Computed values

crystal  symmetry  theory  result
ZrRhGe  Pnma, #62  DFT (r2SCAN)  modulus of rigidity 87 GPa; elastic modulus 223 GPa
scandium aluminate perovskite  Pnma, #62  a fit to the RPA's screening (on r²SCAN's bands)  inverse range of the dielectric screening 1.49 Å⁻¹
Ba4Nb2WO12  R3m  DFT (r2SCAN)  bulk modulus B$_0$ 118 GPa
MgWN$_2$  P6$_3$/mmc, #194  DFT (r2SCAN)  cell volume per atom 10 Å^3/atom